DFT results

Crystal  Symmetry  System  Theory  λ
Zr4BN3  R-3m  spin-orbit: if heavy  linear response in r²SCAN  0.77